When CdAg4N2 (#166) is calculated with LDA, the V/N is 15.6 Å^3/atom. When V4W2C5Si (#156) is calculated with PET-OMat-S (machine-learned potential), the V/N is 10.4 Å^3/atom. We ran r²SCAN on Heusler MnCo2Sb and found that its V/N is 13.3 Å^3/atom. We ran r²SCAN on Si9Ge3N16 (P1) and found that its V/N is 10.9 Å^3/atom. We ran MACE-MPA-0 (machine-learned potential) on NbAgNa2O4 (#121) and found that its V/N is 16.9 Å^3/atom. When GaInAl2PSb3 (#38) is calculated with vdW-DF2, the V/N is 31.5 Å^3/atom. We ran PBEsol on RhTi2 (#139) and found that its V/N is 14.8 Å^3/atom. We ran SCAN+rVV10 on BaSrHf2O6 (R3) and found that its V/N is 15.1 Å^3/atom. When Cd3Zn2S4Te (R3m) is calculated with PBEsol, the V/N is 24.2 Å^3/atom. When Pb5Mg (#189) is calculated with r²SCAN, the V/N is 29.6 Å^3/atom. We ran HSE06 on SnLaC (#129) and found that its V/N is 23.9 Å^3/atom. We ran rev-vdW-DF2 on WZn2CaAs4 (#121) and found that its V/N is 26.0 Å^3/atom. We ran r2SCAN+rVV10 on CuRh (#123) and found that its V/N is 12.8 Å^3/atom. When Zn3BeSe4 (#215) is calculated with PET-OMAD-S+D3(BJ) (machine-learned potential), the V/N is 20.2 Å^3/atom. When Au2SrAs2 (#139) is calculated with r²SCAN, the V/N is 22.2 Å^3/atom. We ran PBEsol on Nb5In3 (Cmmm) and found that its V/N is 18.6 Å^3/atom. We ran PBEsol on chalcopyrite SnBeP2 and found that its V/N is 19.5 Å^3/atom. We ran HSE06 on Zn3SSe2 (P31m) and found that its V/N is 22.1 Å^3/atom. We ran PET-OMat-S (machine-learned potential) on SiGe13 (#119) and found that its V/N is 23.7 Å^3/atom. We ran r²SCAN on Bi2CuRuO6 (#146) (pressurized to 4 GPa) (remark: not the ground state; doubtful) and found that its V/N is 12.2 Å^3/atom. When Sn2BaRb2Te4 (#12) is calculated with PBEsol, the V/N is 38.6 Å^3/atom. When SnCdCu2Se3Te (#8) ((010)-plane biaxial strain: -0.5%) is calculated with PET-OMAD-S+D3(BJ) (machine-learned potential), the V/N is 24.3 Å^3/atom. When In2Al2PAsSb2 (#8) (uniaxial strain ε = -0.5% along [100]) is calculated with HISS, the V/N is 27.4 Å^3/atom. When GaRuMg (#47) ((100)-plane biaxial strain: +2.4%) is calculated with optB88-vdW, the V/N is 18.8 Å^3/atom.